Calculated properties

Crystal, Space group, System, Theory, Remark, Result
ordered Ga0.2Al0.8P0.8As0.2, "R3m, no. 160", pressure: 8 GPa, r²SCAN, -, electron effective mass 0.31 electron masses
ZrSi5N8, "Pm, no. 6", fixed GeSi5N8 cell, AM05, doubtful, electron effective mass 1.05 electron masses
ordered Sn0.25Ge0.75S, "Cmmm, no. 65", -, r²SCAN, doubtful: it includes the strain energy of another functional's geometry, formation energy -0.20 eV per atom
rocksalt VH, -, -, GGA-PBEsol, without LO-TO splitting, highest zone-center phonon 1048 cm⁻¹
Zr2IrRuNi2Si4, C222, -, r²SCAN, -, density of states within about 0.2 eV of the Fermi level 0.476 states/eV per atom
HfSeTe, -, "ultrathin sheet, in-plane strain: +3%, biaxial", GGA-PBEsol, -, lowest optical phonon at the zone centre (negative if imaginary) 85.60 cm⁻¹
VCoB2, "I-4m2, no. 119", pressure: 2.5 GPa, GGA-PBEsol, -, volume 8.2 Å³ per atom
HgBi2TiO6, P4mm, at 6 GPa, PET-OMat-S+D3(BJ) (machine-learned potential), -, volume 14.2 Å³ per atom